compound  space group  method  energy of formation [eV/atom]  lab value
clinoenstatite (MgSiO3)  P21/c  r2SCAN0  -3.1  formation enthalpy -1546.8 kJ/mol (clinoenstatite, 298.15 K)
Cl6CrCs2In  Fm-3m, No. 225  r2SCAN+U  -1.7  -